DFT results

NaLi2TlI4 (Cmmm) / HSE (remark: doubtful: it includes the strain energy of another functional's geometry) / formation energy referenced to the Cmmm phases of Na₃TlI₄ and Li₃TlI₄ 28.56 meV/atom